| formula | space group | system | theory | remark | net magnetic moment μ [μB per atom] | measured |
|---|---|---|---|---|---|---|
| Fe3Pt2 | #123 | - | DFT (LDA) | - | 1.52 | - |
| MoS3TeV | - | 2D sheet, under an in-plane biaxial strain of +2.4% | DFT-PBEsol | - | 0.00 | - |
| FeCo4Ni3 | P-4m2 | - | DFT-PBEsol | doubtful | 0.87 | - |
| Fe3Au | Pm-3m | - | AM05 | - | 1.94 | - |
| KMnO9P3 | #188 | - | DFT-r2SCAN | - | 0.00 | - |
| L21 MnRh2Sn | - | - | rSCAN | - | 1.25 | saturation moment per atom = 0.775 μB (L21, spontaneous magnetisation at 4.2 or 5 K) |
| CaO2RuSe | #123 | - | PW91 | doubtful | 0.08 | - |
| Ca2FeO3Cl | - | sheet | PW91 | - | 0.61 | - |
| CCrNV | #123 | - | DFT (LDA) | doubtful | 0.00 | - |
| Al2CoRh | #123 | - | DFT-r2SCAN | - | 0.09 | - |
| Li2InV | P63/mmc | at 2 GPa | DFT (LDA) | - | 0.62 | - |
| ordered Sr0.5Ca0.5RuO3 | #123 | - | SCAN | - | 0.41 | - |